DFT results

Task: estimate the r2SCAN+rVV10 with HSE06 band edges result for P63/mmc WSe2(0001) on R-3m AgInO2(11-20).
Answer: VBO (WSe2 relative to AgInO2) 0.55 eV and CBO (WSe2 relative to AgInO2) 0.35 eV